Calculated properties

We ran HSE06 on r²SCAN geometries on an O atom (bonded to 2 Ga and 1 Zn; 2.92 Å from the defect) at an O vacancy (charge 0; the missing O was bonded to 3 Ga; nearest metals Ga at 1.6 Å, Ga at 1.8 Å, Ga at 2.4 Å, Zn at 2.7 Å and Ga at 3.5 Å) in a-InGaZnO (In:Ga:Zn = 1:2:1) (remark: such values missed their lab check; a learned potential made the glass) and found that its ¹⁷O QCC (C_Q) is 4.94 MHz. When the aqueous equilibrium [TaF4(OH)(H2O)] + HF ⇌ [TaF5(H2O)2] is calculated with ωB97M-V/SMD//B3LYP-D4 with 12 explicit outer waters plus a DLPNO-CCSD(T) correction found without them (remark: not checked against measurements, and ωB97M-V/SMD's mean absolute error on binding constants is 1.8 log units), the log_10 K (25 °C) is -0.8. We ran r²SCAN on a Zn atom (with a share of the trapped electrons; neighbours O at 1.94, 1.96 and 2.09 Å; nearest metal In at 2.66 Å; 1.96 Å from the defect) at an O vacancy (charge 0; the missing O was bonded to 1 In, 2 Ga and 1 Zn; nearest metals In at 1.6 Å, Zn at 2.0 Å, Ga at 2.3 Å, Ga at 2.5 Å and Ga at 2.8 Å) in amorphous InGaZnO4 (remark: a learned potential made the glass) and found that its increase in s-electron count within the atomic sphere relative to the same atom without the defect is 0.06. We ran r²SCAN+rVV10 on the reaction RuCp2 → C10H9Ru* + H* (by C-H scission, with the H going to the surface's N; RuCp2 = bis(cyclopentadienyl)ruthenium) at a full inhibitor layer of trimethoxy(propyl)silane (bound by Si(nPr)(OMe)3 → SiC5H13O2* + CH3O*; 1.7 per nm²) on clean (100) surface of TiN (1.78 nm² cell) and found that its Bader net atomic charge of the reacting Ti at the saddle point is 1.86 e, its Bader net atomic charge of the reacting N at the saddle point is -1.73 e, its Bader net atomic charge of the reacting C at the saddle point is -0.40 e and its Bader net atomic charge of the reacting H at the saddle point is 0.36 e.